Computed values

## CrVO4-type VPO4
r2SCAN+U+rVV10 results
remark: with a gain too small to trust
spin-spiral rotation angle per unit length: 208 ° per nm
pitch length of the magnetic spiral: 17 Å
angular deviation δθ from collinearity for the nearest twisted spin pair in the magnetic spiral: 54 °